ordered Bi2Te1.5S1.5 (space group R3m, No. 160), (11-20) face by r2SCAN+rVV10 => surface energy per unit area 0.60 J/m2
Tm3Au3Sb4 (space group I-43d), (110) surface by r2SCAN meta-GGA => surface energy per unit area 0.95 J/m2
Cu2HfGa (space group P63/mmc), (0001) surface by GGA-PBEsol => surface energy per unit area 2.13 J/m2
Ta-Zn compound Ta6Zn7 (space group R-3m, No. 166), (20-25) face by r2SCAN meta-GGA => surface energy per unit area 2.41 J/m2
lithium gadolinium molybdenum oxide (LiGdMo2O8) (space group P2/c, No. 13), (100) face by r2SCAN+U => surface energy per unit area 0.30 J/m2
D024 TiPt3, (10-11) face by r2SCAN meta-GGA => surface energy per unit area 2.23 J/m2
silver zinc indium selenide (AgZnInSe3) (space group I-42d, No. 122), (105) face by r2SCAN meta-GGA => surface energy per unit area 0.38 J/m2
sodium tin arsenide (NaSn2As2) (space group R-3m, No. 166), (01-18) face by r2SCAN+rVV10 => surface energy per unit area 0.60 J/m2
Gd-Ni compound GdNi2 (space group Fd-3m, No. 227), (210) face by r2SCAN meta-GGA => surface energy per unit area 1.61 J/m2
YSbSe3 (space group R3m, No. 160), (0001) face by r2SCAN meta-GGA (remark: may be polar) => surface energy per unit area 0.10 J/m2
titanium manganese boride (Ti3MnB4) (space group Pmmm, No. 47), (013) face by r2SCAN meta-GGA => surface energy per unit area 2.90 J/m2
yttrium nickel zinc germanide (Y3NiZn3Ge2) (space group P-62m, No. 189), (21-30) face, nonmagnetic calculation by r2SCAN meta-GGA => surface energy per unit area 1.36 J/m2